crystal, space group, system, theory, remark, result
BaCdGa4O8, P-31m, -, HSEsol, -, volume per atom 13.1 Å³/atom
cubic perovskite SrFeO3, Pm-3m, -, "r2SCAN, with independent particles", -, film k at 248 nm 0.44; real part of the film's complex refractive index at 248 nm 1.36
double perovskite NiMnIn2O6, -, -, r2SCAN+U, -, theoretical electronic band gap 1.78 eV
SiNCl, Pca2_1, -, DFT-r2SCAN, -, density 2.37 g cm⁻³; energy above the lowest-energy combination of other phases -19 meV/atom; E_coh 4.95 eV atom⁻¹
tetradymite-type Bi2Te2Se, R-3m, -, an optimally tuned hybrid (PBE-based), -, tuned percentage of short-range HF exchange 20.0 %; spread of the WF selected for tuning 5.24 Å²
Tm3GaN, Pm-3m, -, DFT-r2SCAN, 4f moments left out, magnetic moment 0.00 μ_B/atom
Sr2MnTaO6, C2/m, -, r2SCAN+U, -, saturation magnetization 0.00 T; ferromagnetic stabilization energy relative to the lowest competing magnetic order -7 meV per magnetic atom
Sr2IrGa, R3m, -, DFT-r2SCAN, -, spin polarization of the current (negative for minority spin) 0.00 %; smallest principal value of the plasma frequency tensor 2.72 eV; intraband plasma frequency maximised over crystal directions 3.60 eV; product of bulk resistivity and electron mean free path 22.6 10⁻¹⁶ Ω m²; ρλ along the best axis 20.3 10⁻¹⁶ Ω m²; ρλ figure of merit along the least favorable axis 29.0 10⁻¹⁶ Ω m²
Ti6ON2, P-31m, -, DFT-PBEsol, -, electron-phonon resistivity at 300 K 69.4 μΩ·cm
AgHg2AlTe4, I-42m, "gap: HSE06, wavelength: 248, period: 100, width: 30, height: 150", an index that was given by hand, with an index that was given by hand, wire grid polarizer contrast ratio at 248 nm 32.3 dB; wire-grid polarizer transmittance at 248 nm 44 %; real part of the film's complex refractive index at 248 nm 2.25; film k at 248 nm 2.02
NaSb3O4Br2, Amm2, -, r2SCAN+rVV10, -, shear elastic modulus 32 GPa; tensile modulus 81 GPa
CaNiRuB2, Fdd2, -, DFT-r2SCAN, -, spectral width of the hyperbolic region 0.00 eV; CIELAB chroma C*ab 2; L* 76; a* value -1; CIELAB b* 2; minimum plasma energy over polarizations 2.03 eV
BaPd2Cd9, I4_1/amd, -, "r2SCAN, with independent particles", -, film k at 365 nm 2.75; real part of the film's complex refractive index at 365 nm 1.34
In2Se2S, P6_1, -, DFT-HSE06, -, volume per atom 28.8 Å³/atom
cupromolybdite (Cu3Mo2O9), -, -, Boltzmann equation in r2SCAN+U, -, mean relative phonon linewidth at 300 K (r2SCAN+U) 12.6 %
Pt7Cu5(102) slab, Pmm2, -, r2SCAN+rVV10, -, surface energy per unit area 2.08 J/m^2
stannite Cu2HgGeTe4, I-42m, -, DFT-HSE06, -, theoretical electronic band gap 0.35 eV
HfZr3O8(-111) slab, P1, -, r2SCAN+rVV10, -, surface energy per unit area 1.60 J/m^2
V7(PO4)6, P-1, -, "Meep, on r2SCAN", -, wire grid polarizer contrast ratio at 248 nm 3.0 dB; wire-grid polarizer transmittance at 248 nm 86 %
Mn2CoGa, Imm2, -, DFT-r2SCAN, -, spectral width of the hyperbolic region 0.00 eV; CIELAB chroma C*ab 2; L* 79; a* value 0.00; CIELAB b* 2; minimum plasma energy over polarizations 0.98 eV
SrMnTeO6, P312, -, "HSE06, on the structure from r2SCAN, of the electrons alone, at long wavelengths", -, n_max − n_min 0.334; index of refraction 1.952
spinel Mg2SiO4, -, -, DFT-r2SCAN, -, lattice thermal conductivity along the most conductive direction at 300 K (r2SCAN) 33.37 W/mK
Cu5Sn2Te7, C2, -, r2SCAN+rVV10, -, volume per atom 27.6 Å³/atom
ZnMn2O4, I4_1/amd, start: r²SCAN, spin-polarised G0W0 from r2SCAN (with PBEsol+U's spin-orbit coupling added), -, "QP gap Eg (G0W0/r2SCAN, with spin-orbit interaction) 2.55 eV; exchange splitting of the conduction band edge from G0W0 on top of r2SCAN including spin-orbit coupling 0.00 eV; spin-orbit-corrected offset of the lowest empty d level above EC in single-shot GW starting from r2SCAN 0.00 eV"